Simulation summary

| compound | symmetry | case | method | result |
|---|---|---|---|---|
| LuThRh6 | Fm-3m | wavelength: 633, thickness: 10 | PBEsol, for the best-conducting or the mean polarisation | first plasmon energy E_p (best-conducting or mean polarisation) 2.77 eV |
| BiLi2Se2Br | #164 | - | PBEsol | fraction of the positive thermal expansion canceled by negative-Grüneisen modes at 300 K (PBEsol) 0.0 % |
| PrTa3O9 | Cmmm | - | r²SCAN | high-frequency dielectric constant ε_∞ 4.76; min. optical phonon freq. -77 cm^-1; wavenumber of the highest vibrational mode at the Brillouin zone center with TO–LO splitting 994 cm^-1; maximum principal refractive index n_max 2.20; largest principal Born effective charge of Ta 8.78 e |
| AgCsO | #139 | - | G0W0 from r2SCAN (with r2SCAN's spin-orbit coupling added) | minimum vertical band gap from one-shot GW with spin-orbit coupling 3.00 eV; calculated E_g,dir − E_g (G0W0+SOC) 0.00 eV |
| KFeSe2 | I-4m2 | - | r2SCAN, averaged at 300 K | mean hole effective mass m_h* 0.95 m_0 |
| WBi2O6 | #41 | - | HSE06 | calculated smallest direct band-gap energy E_g,dir 3.31 eV; calculated E_g^SOC 3.31 eV |
| PbTlLa6 | #225 | - | r²SCAN | formation energy per atom -0.41 eV atom⁻¹ |
| ScCuGe | P-62m | - | r2SCAN+rVV10, for the best-conducting or the mean polarisation | first plasmon energy E_p (best-conducting or mean polarisation) 16.15 eV |